Computed values

r2SCAN+rVV10//rev-vdW-DF2 run on CH2OH(ads) on Rh(111) (1.9 CH3C5H4/nm² preadsorbed), supercell area of 1.57 nm² (remark: the same calculation in rev-vdW-DF2 missed its lab check on clean surfaces; the slab's lower magnetic state isn't used) finished: formation energy (against CH4(g), H2O(g) and H2(g)) = 1.03 eV
RPBE//rev-vdW-DF2 run on atomic H adsorbed on Al-terminated Al3Ti(110) precovered with 21.4 H per nm², 1.4 nm² cell (remark: the same calculation in rev-vdW-DF2 missed its lab check on clean surfaces; the surface itself rearranges) finished: formation energy (against H2(g)) = 0.25 eV, change in adsorption energy from the clean surface (positive if weaker) = 0.24 eV
rev-vdW-DF2 run on cyclo-C(CH2O)CHCHCHCH adsorption structure on Ir(100) (remark: this method missed its lab check) finished: formation energy (against H2O(g), CH4(g) and H2(g)) = 4.04 eV
DFT (r2SCAN) run on substitutional N on the O site in amorphous Ga-Zn-O (Ga:Zn = 1:2), in place of an O atom that was bonded to Ga at 1.89 and 1.95 Å and Zn at 2.09 and 2.15 Å, Fermi level at the bottom of the conduction band, with 1/2 N2 and 1/2 O2 as references (remark: a learned potential made the glass; not checked against measurements, and a related check on crystals missed; one site in one model; may include the glass's own relaxation) finished: formation energy (charge +1) = 4.61 eV, formation energy (charge -1) = 3.35 eV
DFT (r2SCAN) run on interstitial O near the interface of SiO2 on the polar faces of 4H-SiC, 0.3 Å into the 4H-SiC from interface 1, the Si face, (0001), of 4H-SiC against SiO2, bonded to 1 C + 1 Si at charge 0, bonded to 2 Si at charge -2, Fermi level at the VBM of 4H-SiC, against O2 molecules (remark: one site in one model; the defect moves or rebonds away from this site; its depth differs with its charge; not checked against measurements) finished: formation energy (charge -2) = 2.96 eV
rev-vdW-DF2 run on Al(acac)(CH3) on the Al/Ru-terminated RuAl(110) surface, acac: acetylacetonate (remark: this method missed its lab check) finished: formation energy (against Al(s), CH4(g), H2O(g) and H2(g)) = 1.87 eV
rev-vdW-DF2 run on H adatom on the mixed Ru/Si-terminated (110) surface of CsCl-type RuSi with 3.1 Cl per nm² preadsorbed, supercell area of 0.97 nm² (remark: this method missed its lab check on clean surfaces) finished: formation energy (against H2(g)) = -0.26 eV, change in adsorption energy from the clean surface (positive if weaker) = -0.04 eV
RPBE//rev-vdW-DF2 run on Rh(C2H4) adsorbed on Al/Rh-terminated RhAl(110) precovered with 5.9 AlCl per nm², 1.01 nm² cell (remark: the same calculation in rev-vdW-DF2 missed its lab check on clean surfaces; an adsorbed state may be short-lived) finished: formation energy (against Rh(s), CH4(g) and H2(g)) = 1.06 eV, change in adsorption energy from the clean surface (positive if weaker) = -1.26 eV
DFT (r2SCAN) run on O interstitial near the a-Al2O3/β-Ga2O3(-201) interface, 0.7 Å into the β-Ga2O3 from interface 1, bonded to 1 Al + 1 Ga + 1 O at charge +1, bonded to 3 Al at charge -2, Fermi level at the VBM of β-Ga2O3, against O2 molecules (remark: one site in one model; the defect moves or rebonds away from this site; its depth differs with its charge; not checked against measurements) finished: formation energy (charge -1) = 4.03 eV, formation energy (charge -2) = 6.14 eV
hybrid DFT (HSE06) run on oxygen vacancy in amorphous In–Sb–O (In:Sb = 5:1), site average, EF at the conduction-band edge, referenced to ½O2 (remark: a learned potential made the glass; not checked against measurements) finished: formation energy (charge +2) = 2.27 eV
r2SCAN+rVV10//rev-vdW-DF2 run on Cp adsorbed on Si-terminated TaSi2(10-12) precovered with 15.7 Si per nm², supercell area of 1.53 nm² (remark: the same calculation in rev-vdW-DF2 missed its lab check on clean surfaces; the layer has a lower arrangement that the search missed; the layer is metastable) finished: formation energy (against CH4(g) and H2(g)) = 5.13 eV, change in adsorption energy from the clean surface (positive if weaker) = -0.68 eV
HISS run on H at an interstitial site near the interface between (001)-oriented silicon and its SiO2 overlayer in model 2, 1.2 Å into the Si from interface 1, bonded to 2 Si at charge +1, bonded to 1 O at charge -1, Fermi level at the VBM of Si, against H2 molecules (remark: one site in one model; the H stays a proton, with its electrons on the stack's own atoms; not checked against measurements) finished: formation energy (charge -1) = 1.93 eV